## gas-phase reaction InMe2(CH2SiMe3) → InMe2 + CH2SiMe3
PBE0-D3(BJ) results
remark: not checked against measurements
reaction enthalpy for bond cleavage at 298 K: 262.9 kJ/mol
entropy change of the reaction at 298 K and 1 bar: 189 J/(mol K)

## gas-phase reaction Ge(NMe2)4 → Ge(NMe2)3 + NMe2
ωB97M(2)//PBE0-D3(BJ) results
remark: not checked against measurements
reaction enthalpy for bond cleavage at 298 K: 313.8 kJ/mol

## gas-phase reaction Mo(C6H6)(CO)3 → Mo(CO)3 + C6H6
CCSD(T)//PBE0-D3(BJ) results
remark: not checked against measurements
reaction enthalpy for bond cleavage at 298 K: 277.7 kJ/mol

## the gas-phase reaction TaCl4(NMe2) → TaCl3(NMe2) + Cl
CCSD(T)//PBE0-D3(BJ) results
reaction enthalpy for bond cleavage at 298 K: 362.4 kJ/mol